RuRh3 (P63/mmc) | PBEsol | calculated band gap 0.00 eV
Hf2TaNbGe2 (Immm) | HSE06 | calculated band gap 0.00 eV
MgY3Ir2 (P4/mmm), (101) surface plane, 9.9 Å film | HSE06 | calculated band gap 0.00 eV
ZrNi4P2 (P42/mnm), (001) surface plane, 7.1 Å film | r2SCAN+rVV10 | calculated band gap 0.00 eV
alpha-Mg2C3 | HSE06 | calculated band gap 2.44 eV
ZrNi2Cu (I4/mmm), (100) surface plane, 3.8 Å film | HSE06 | calculated band gap 0.00 eV
In2CuGa (P4/mmm) | HSE06 | calculated band gap 0.00 eV
CaCuAl (Pnma), (100) surface plane, 7.0 Å film | WC | calculated band gap 0.00 eV
GaSb (R-3m), (11-20) surface plane, 8.7 Å film | HSE12s | calculated band gap 0.79 eV [expt.: bulk GaSb (sphalerite, F-43m): band gap 0.72 eV]
Zr2V3Ru (P63/mmc) | SG4 | calculated band gap 0.00 eV
In2CuAu3Sn3 (P3m1), (11-20) surface, 6.9 Å film | HSE06 | calculated band gap 0.00 eV
ZrCo2P2, (100) film, about 7 Å thick (on the ordered crystal's own axes), with Mn for the outermost Co | HSE06 | calculated band gap 0.00 eV
SmCuPb (Cmc21) | PBEsol | calculated band gap 0.00 eV
NbVCrCo (I4/mmm) | PBEsol+DMFT | calculated band gap 0.00 eV
vacancy-ordered double perovskite Rb2ZrCl6 (Fm-3m) | B3PW91 | calculated band gap 5.36 eV
In2BP3 (I-4m2), (100) surface plane, 3.7 Å film | PBEsol+D3 | calculated band gap 0.57 eV